Computed values

Li2Cu2TeO6 (space group C2/m) / r2SCAN / phonon cutoff frequency: 712 cm⁻¹ / maximum ωLO(Γ): 708 cm⁻¹ / average phonon frequency ⟨ω⟩: 361 cm⁻¹ / θD (from mean phonon frequency): 692 K / largest gap in the vibrational density of states (VDOS): 0 cm⁻¹ / zero-point energy: 67.1 meV atom⁻¹
half-Heusler TmNiSb / r2SCAN / phonon cutoff frequency: 198 cm⁻¹ / maximum ωLO(Γ): 197 cm⁻¹ / average phonon frequency ⟨ω⟩: 142 cm⁻¹ / θD (from mean phonon frequency): 273 K / largest gap in the vibrational density of states (VDOS): 0 cm⁻¹ / zero-point energy: 26.4 meV atom⁻¹
LiAlGe (space group F-43m) / r2SCAN / phonon cutoff frequency: 423 cm⁻¹ / maximum ωLO(Γ): 354 cm⁻¹ / average phonon frequency ⟨ω⟩: 254 cm⁻¹ / θD (from mean phonon frequency): 488 K / largest gap in the vibrational density of states (VDOS): 38 cm⁻¹ / zero-point energy: 47.3 meV atom⁻¹
calcium manganese oxide (Ca2MnO3) (space group No. 71) / r2SCAN+U / phonon cutoff frequency: 560 cm⁻¹ / maximum ωLO(Γ): 560 cm⁻¹ / average phonon frequency ⟨ω⟩: 284 cm⁻¹ / θD (from mean phonon frequency): 545 K / largest gap in the vibrational density of states (VDOS): 0 cm⁻¹ / zero-point energy: 52.8 meV atom⁻¹
platinum selenide (Pt5Se4) (space group No. 14) / r2SCAN / phonon cutoff frequency: 251 cm⁻¹ / average phonon frequency ⟨ω⟩: 159 cm⁻¹ / θD (from mean phonon frequency): 304 K / largest gap in the vibrational density of states (VDOS): 0 cm⁻¹ / zero-point energy: 29.5 meV atom⁻¹ / cv at 298 K: 0.165 J g⁻¹ K⁻¹
HgC4N3H5Cl2 (space group No. 11) / r2SCAN+rVV10 / phonon cutoff frequency: 3533 cm⁻¹ / maximum ωLO(Γ): 3533 cm⁻¹ / average phonon frequency ⟨ω⟩: 956 cm⁻¹ / θD (from mean phonon frequency): 1834 K / largest gap in the vibrational density of states (VDOS): 1494 cm⁻¹ / zero-point energy: 177.8 meV atom⁻¹
strontium chromium titanium oxide (Sr3Cr2TiO9) (space group No. 5) / r2SCAN+U / phonon cutoff frequency: 820 cm⁻¹ / average phonon frequency ⟨ω⟩: 334 cm⁻¹ / θD (from mean phonon frequency): 640 K / largest gap in the vibrational density of states (VDOS): 28 cm⁻¹ / zero-point energy: 62.0 meV atom⁻¹ / cv at 298 K: 0.529 J g⁻¹ K⁻¹
KErS2 (space group R-3m) / r2SCAN+rVV10 / phonon cutoff frequency: 307 cm⁻¹ / maximum ωLO(Γ): 307 cm⁻¹ / average phonon frequency ⟨ω⟩: 175 cm⁻¹ / θD (from mean phonon frequency): 336 K / largest gap in the vibrational density of states (VDOS): 0 cm⁻¹ / zero-point energy: 32.6 meV atom⁻¹